First-principles data

Calculations on Ir on Cd's site in zinc-blende CdS (space group F-43m) with r2SCAN meta-GGA (remark: this charge state isn't settled) yield a Q_Bader(Ir), q = +1 of 0.57 e. With r2SCAN meta-GGA, we obtain for the Ir_Ti defect in cubic SrTiO₃ (space group Pm-3m, cubic) a Q_Bader(Ir), q = +3 of 2.41 e, a Q_Bader(Ir), q = +2 of 2.30 e, a Q_Bader(Ir), q = +1 of 2.08 e, a Q_Bader(Ir), q = 0 of 1.84 e and a Q_Bader(Ir), q = -1 of 1.58 e. With r2SCAN meta-GGA, we obtain for Ir on Al's site in Ga3AlP4 (space group P-43m) (an ordered alloy) (remark: this charge state isn't settled) a Q_Bader(Ir), q = -1 of -0.20 e and a Q_Bader(Ir), q = -2 of -0.32 e.